r2SCAN+rVV10 with HSE06 band edges predicts that rhombohedral AgInO2(01-12) deposited on tetragonal CdSiAs2(110) has a valence-band edge of AgInO2 above that of CdSiAs2 of -1.28 eV and a conduction-band edge of AgInO2 above that of CdSiAs2 of -1.12 eV.
r2SCAN+rVV10 gives the interface between Pd(001) and ScPO4(100) a film–substrate separation of 1.97 Å.
r2SCAN+rVV10 with HSE06 band edges gives R-3m Sb(0001) on Fm-3m PbS(111) (remark: this method failed a lab check: a barrier's change between two metals on one substrate) a p-SBH of 0.33 eV.
r2SCAN+rVV10 with HSE06 band edges predicts that monolayer ZrNCl on TaN(100) (remark: this method failed a lab check: a barrier's change between two contacts, against spectra) has an n-SBH of -0.181 eV and a p-SBH of 3.063 eV.
r2SCAN+rVV10 with HSE06 band edges gives rhombohedral LaAlO3(11-20) with a CrB-type NiB(010) overlayer (remark: this method failed a lab check: a barrier's change between two metals on one substrate) an n-SBH of 1.83 eV and a p-SBH of 3.42 eV.
r2SCAN+rVV10 predicts that monoclinic Ni3Sn4(001) grown on tetragonal AlInAs2(100) [zincblende (110)] has a shortest nearest-neighbour distance across the interface of 2.42 Å and an interface dipole (ID) of -0.05 eV.
r2SCAN+rVV10 gives chalcopyrite MgGeAs2(110) grown on cubic La2O3(110) a work of separation of 1.31 J/m², a shortest nearest-neighbour distance across the interface of 1.83 Å and an interface dipole (ID) of 2.68 eV.
r2SCAN with HSE06 band edges gives TaRu on H-terminated diamond(111) (remark: this method failed its lab check) an n-SBH of 4.05 eV and a p-SBH of 1.24 eV.
HSE06 with r2SCAN's spin-orbit shift gives a PdS2/PtS2 van der Waals heterostructure a calculated bandgap of PtS2 of 2.621 eV and a calculated bandgap of PdS2 of 2.214 eV.
r2SCAN meta-GGA predicts that V3Tl on top of ZrO2 (remark: a learned potential made the glass) has a workfunction of the detached gate metal of 4.063 eV and an unrelaxed W_sep of 0.951 J/m².
r2SCAN+rVV10 gives the interface between Sr(001) and SnO2(100) (remark: this method failed its lab check) a work of separation of 2.62 J/m², an adhesion work (no more than twice the surface energy of the metal) of 0.84 J/m² and a Young's contact angle of 0 degrees.
r2SCAN meta-GGA predicts that crystalline Ti3WN4 on top of Al2O3, interfacial oxygen 2 nm⁻² (remark: a learned potential made the glass; this method failed its lab check) has a gate electrode EWF of 4.048 eV.
r2SCAN+rVV10 predicts that tetragonal AlInP2(100) [zincblende (110)] deposited on cubic GaP(110) (remark: not checked against measurements) has a valence-band edge of AlInP2 above that of GaP of -0.02 eV and a conduction-band edge of AlInP2 above that of GaP of 0.01 eV.
r2SCAN+rVV10 predicts that tetragonal VNi3(001) grown on CsCl-type LiTl(100) has a work of separation of 3.05 J/m², a shortest nearest-neighbour distance across the interface of 2.67 Å and a Φ(VNi3) − Φ(LiTl) of 0.75 eV.
r2SCAN+rVV10 with HSE06 band edges gives chalcopyrite AgInTe2(110) deposited on tetragonal CdZnTe2(100) [zincblende (110)] (remark: not checked against measurements) a valence-band edge of AgInTe2 above that of CdZnTe2 of 0.19 eV and a conduction-band edge of AgInTe2 above that of CdZnTe2 of -0.55 eV.
r2SCAN+rVV10 with HSE06 band edges predicts that C2/m As2Te3(100) on Pnma Sr2Si(001) has a valence-band edge of As2Te3 above that of Sr2Si of -0.33 eV and a conduction-band edge of As2Te3 above that of Sr2Si of -0.46 eV.